DFT results

We ran RPBE//r²SCAN+rVV10 on the reaction O-Ga(NMe2)2* + H2O → O-Ga(NMe2)(OH)* + HNMe2 (co-reactant's ligand exchange; following O-H* + Ga(NMe2)3 → O-Ga(NMe2)2* + HNMe2; the grafted Ga is bonded to one O and one OH of the surface) on β-Ga$_2$O$_3$(010), hydroxylated, terminal OH 5.8 nm⁻², bridging OH 5.8 nm⁻² (lateral cell area of 1.37 nm²) (remark: r2SCAN+rVV10 missed its lab check on barriers; a higher saddle may lie on the way; other bonds change too; the path ends above the lowest product, and the step's own rise may be far lower; the saddle covers only a later part of the step) and found that its overall kinetic barrier for reaction and desorption (largest cumulative climb between any state and a later one) is 0.59 eV. When an O atom (bonded to 4 In; 3.00 Å from the defect) at an O vacancy with one H 2.8 Å away (charge -1; as H on metal; the missing O was bonded to 3 In; the metals nearest to the vacant site are In at 1.4 Å, Zn at 2.0 Å, Zn at 2.4 Å, In at 2.5 Å and Zn at 3.2 Å) in amorphous In-Zn-O with In:Zn = 2:1 is calculated with DFT-r2SCAN (remark: such values missed their lab check; a learned potential made the glass; the structure isn't a minimum in HSE06; it may ionize in a larger cell; metals trap two of the electrons, and in HSE06 such forms are almost never as stable as charge +1), the C_Q (e²qQ/h) of ¹⁷O is -2.06 MHz and the asymmetry parameter η of the electric field gradient tensor is 0.24. When the reaction Ru(acac)2(CO)2* → Ru(CH3C(O)CC(CH3)O)(acac)(CO)2* + H* on Al-terminated RuAl(100) precovered with 1.9 acac per nm² (1.61 nm² cell, acac: acetylacetonate) is calculated with optB88-vdW//rev-vdW-DF2 (remark: the same calculation in rev-vdW-DF2 missed its lab check on clean surfaces' barriers; any barrier to entering the layer is left out), the apparent activation energy relative to the gas-phase reactant is -3.64 eV. When Sn at the Σ9 (114)[1-10] symmetric tilt grain boundary in fcc Rh (most stable site, one solute atom per 1.23 nm²) is calculated with DFT-r2SCAN, the smallest Sn-Rh spacing around the Sn solute is 2.69 Å, the Bader charge on the Sn solute atom is 0.85 e and the Voronoi cell volume of the Sn solute is 15.9 Å³.